{"compound": "LaZrNi2Ge2", "space_group": "P-3m1, #164", "method": "LAK", "formation energy [eV per atom]": -0.74}
{"compound": "HfTe2", "space_group": "R-3m, #166", "method": "rVV10", "density of states within about 0.2 eV of the Fermi level [states/eV per atom]": 0.255}
{"compound": "Ga4AlAs3N2", "space_group": "C2, #5", "system": "at 8 gigapascals", "method": "HSE06", "lattice constant a [Å]": 11.10, "lattice constant b [Å]": 5.073, "lattice constant c [Å]": 7.946, "density [g/cm³]": 5.759, "mean distance to the nearest neighbour [Å]": 2.067, "shortest distance from Ga to its first shell of neighbours [Å]": 1.952}
{"compound": "ZnPS3", "space_group": "C2/m, #12", "method": "r²SCAN+rVV10+SOC", "formation energy [eV per atom]": -0.60}
{"compound": "Ta2NbGa2", "space_group": "P4/mbm, #127", "method": "MS-PBEl", "formation energy [eV per atom]": -0.34}
{"compound": "Rb4HClBr2", "space_group": "P2/m", "system": "-3% uniaxial strain along [001], other dimensions held", "method": "r2SCAN", "remark": "without LO-TO splitting", "highest zone-center phonon [cm⁻¹]": 498}
{"compound": "Al2TeSe4", "space_group": "I4/m, #87", "system": "-1% [110] uniaxial strain", "method": "r2SCAN", "energy relative to the unstrained cell [meV/atom]": 0.294, "uniaxial stress, positive in tension [GPa]": -0.355}
{"compound": "RbLi2AsBr6", "space_group": "R-3, #148", "method": "optB88-vdW", "hole mass (harmonic mean over directions) [m_e]": 2.157, "shear modulus (Hill average) [GPa]": 8.51, "Young's modulus (Hill average) [GPa]": 21.94, "elastic constant C11 [GPa]": 37.59, "elastic constant C12 [GPa]": 12.94}